Computed values

We ran r2SCAN+rVV10 on orthorhombic Mn$_{2}$Rh$_{2}$S$_{5}$ (space group Pca2$_{1}$, no. 29) and found that its enthalpy of formation is -0.82 eV per atom.
We ran DFT (r2SCAN) on triclinic TmPtScO$_{5}$ (space group P$\bar{1}$, no. 2) and found that its enthalpy of formation is -2.71 eV per atom.